Computed values

With r2SCAN, we obtain for Ni5Pu (P6/mmm) a mean Bader basin volume V_Bader of Pu of 18.8 Å^3 and a mean Bader basin volume V_Bader of Ni of 12.2 Å^3. With r²SCAN+rVV10, we obtain for AuCsBr4 (C2/c) a mean Bader basin volume V_Bader of Cs of 37.3 Å^3, a mean Bader basin volume V_Bader of Au of 24.0 Å^3 and a mean Bader basin volume V_Bader of Br of 37.0 Å^3. With r2SCAN, we obtain for Pt4Sc3Ca (P4/mmm) a mean Bader basin volume V_Bader of Ca of 13.2 Å^3, a mean Bader basin volume V_Bader of Sc of 9.9 Å^3 and a mean Bader basin volume V_Bader of Pt of 26.4 Å^3. With r2SCAN, we obtain for Ta4SiC2 (Cmcm) a mean Bader basin volume V_Bader of Ta of 13.3 Å^3, a mean Bader basin volume V_Bader of Si of 17.8 Å^3 and a mean Bader basin volume V_Bader of C of 11.4 Å^3.